r2SCAN run on InGaZnO4 (amorphous, quench rate = 270 K/ps), O atom (bonded to 2 Ga and 1 Zn; 2.88 Å from the defect) at interstitial H (charge -1; as a hydroxyl; nearest metals Ga at 2.6 Å, Zn at 2.6 Å, Ga at 2.7 Å, Zn at 2.7 Å and In at 3.0 Å) (remark: such values missed their lab check; a learned potential made the glass; it may ionize in a larger cell; metals trap two of the electrons, and in HSE06 such forms are almost never as stable as charge +1; includes a lasting rearrangement of the glass) finished: quadrupole coupling C_Q of ¹⁷O = 5.71 MHz, field-gradient asymmetry η = 0.37